## α-cristobalite SiO2(101) surface with 4.9 single silanol groups per nm², band of the O-H stretch of hydrogen-bonded OH bonded to Hf and Si (one mode per cell) at the reacting site before the step O-HfCl3* + MeOH → O-HfCl2(OMe)* + HCl (earlier: HfCl4 binds at O-H and loses Cl as HCl), 1.6 nm² cell
r2SCAN+rVV10 results
remark: such values missed their lab check in r2SCAN+rVV10; rough for a hydrogen-bonded group
anharmonic frequency (Morse estimate): 3326 cm-1

## OH-terminated amorphous InGaZnO4 (6.9 OH nm⁻²), band of the O-H stretch of hydrogen-bonded OH bonded to Ga and In (one mode per cell) at the reacting site after the step O-H* + TiCl4 → O-TiCl3* + HCl, 1.2 nm² cell
r2SCAN+rVV10 results
remark: such values missed their lab check in r2SCAN+rVV10; one small patch, and a learned potential made the glass; the product may have lower forms; rough for a hydrogen-bonded group
anharmonic frequency (Morse estimate): 3371 cm-1